DFT results

crystal & space group & system & theory & remark & result \\
\hline
amorphous Si₃N₄ surface with 4.3 NH₂ nm⁻² and 4.3 NH nm⁻² & - & reaction N-H* + MoCl5 → N-MoCl4* + HCl at a full inhibitor layer of trichloro(propyl)silane (bound by Si(nPr)Cl3 + H* → SiC3H7Cl2* + HCl; 2.6 per nm²), less one molecule per cell,, 1.16 nm² periodic slab model & optB88-vdW//r2SCAN+rVV10 & not checked against measurements; from a constrained structure, not a true saddle; its edge-sharing tetrahedra may be unusually reactive; one patch of a glass that a learned potential made; the slab has a lower form & transition-state energy relative to the separated reactants 0.35 eV; activation energy from the adsorbed state 1.16 eV; ΔE_TS = E_TS(with inhibitor) − E_TS(without inhibitor), best site on each surface 1.37 eV \\
surface reaction Al(CH₃)₃Cl_ads → Al(CH₃)₂Cl_ads + CH₃_ads at the Al/Sc-terminated (111) surface of Al₃Sc & - & - & RPBE//rev-vdW-DF2 & this method puts whole depositions too far uphill; an adsorbate has partly split & reaction energy E_rxn, non-interacting separate adsorbates -0.48 eV \\
low-density amorphous InGaZnO₄ (5.53 g/cm³) & - & O atom (bonded to 1 Ga and 2 Zn at 1.85 to 1.97 Å), melt-quench model no. 3, without defects & r2SCAN meta-GGA & such values missed their lab check; a learned potential made the glass & ¹⁷O quadrupolar coupling constant C_Q 4.89 MHz; EFG asymmetry parameter η 0.26 \\
MoSi2 & I4/mmm & Al on Mo's site & optB86b-vdW on r2SCAN geometries & not checked against measurements; may not be converged with the cell's size & solution energy of Al relative to bulk Al and bulk Mo 3.46 eV \\
thermal ALD of PtSi on Si-terminated PtSi(011) (axes b < a < c) from Pt(acac)2, then SiH2I2 & - & doses: 10 Pa for 2 s then 100 Pa for 10 s, with 5 s purges, acac: acetylacetonate & a mean-field microkinetic model on rev-vdW-DF2 (worse than guessing on published processes) & this model missed its lab check; the model has no sink for the precursor's carbon, so any that stays limits growth; saturation is unsure, as dense layers rebuild the surface; no growth of PtSi, with solid SiO2 favoured; that may be false, as this functional puts deposition too far uphill; not yet steady & net Pt GPC at 300 °C 0.0075 atoms/nm²; net Si GPC at 300 °C 0.0075 atoms/nm²; net Pt GPC at 400 °C 0.031 atoms/nm²; net Si GPC at 400 °C 0.031 atoms/nm² \\
O_Si in CoSi₂(111) (Si termination, depth 6.1 Å) & - & structural relaxation displaces oxygen from the site & RPBE on rescaled rev-vdW-DF2 geometries & the same calculation in rev-vdW-DF2 missed its lab check on pure metals; the thin clean slab is slightly more stable with its upper planes slid; in this small cell a structure with slid planes lies lower & energy to replace one silicon atom with oxygen, using gaseous H₂O minus H₂ as the source and solid silicon as the sink 3.05 eV \\
AlH2I adsorbed on Al-terminated θ-CuAl2(001) & - & - & r2SCAN+rVV10//rev-vdW-DF2 & the same calculation in rev-vdW-DF2 missed its lab check & binding energy to the surface (negative if bound) -2.13 eV; energy of formation from Al(s), HI(g) and H₂(g) -2.12 eV \\
gas-phase dissociation AlBr3(py) → AlBr3 + pyridine & - & py: pyridine & r2SCAN-D4//ωB97X-D3(BJ) & not checked against measurements & bond dissociation energy D_0 1.72 eV \\
gaseous InF(NH2) & - & name: amidofluoroindium & CCSD(T)//ωB97X-D3(BJ) & not checked against measurements & IP_vert 8.74 eV; adiabatic ionisation potential (AIP) 7.77 eV; vertical electron affinity (VEA) 2.07 eV; adiabatic electron affinity E_ea 2.45 eV; E(neutral) − E(anion) at the anion's equilibrium geometry 2.76 eV \\
Bi₃Ba & Pm3̄m & relaxed using the r2SCAN functional & HSE06 hybrid DFT & without dispersion, so weakly bound layers or chains may lie too far apart; the lattice has imaginary phonons at 295 K in one or more functionals & average carrier speed at the Fermi level 11.3 ×10⁵ m/s \\
gas-phase dissociative ionization e⁻ + ZnCl(OiPr) → Zn(OiPr) + Cl⁺ + 2 e⁻ & - & - & PBE0-D3(BJ)//ωB97X-D3(BJ) & not checked against measurements & thermochemical threshold E_th(0 K) 17.39 eV \\
a-Ga₂O₃ & - & Ga atom (neighbours O at 1.79, 1.84, 1.87 and 1.87 Å; nearest metal Ga at 2.75 Å; 2.57 Å from the defect) at interstitial H (charge 0; as unbonded H; nearest metals Ga at 2.6 Å, Ga at 2.9 Å, Ga at 2.9 Å, Ga at 2.9 Å and Ga at 3.0 Å) & r2SCAN meta-GGA & a learned potential made the glass; the structure isn't a minimum in HSE06; this method's Ga and In couplings were 30 to 70% too small in two measured radicals; the isotropic part lacks core polarization; this form is never the stable one in HSE06 & a_iso for ⁶⁹Ga -40.9 MHz; smallest-magnitude principal value of the ⁶⁹Ga hyperfine tensor -39.0 MHz; intermediate-magnitude principal value of the ⁶⁹Ga hyperfine tensor -41.3 MHz; principal ⁶⁹Ga HFCC (largest in magnitude) -42.4 MHz \\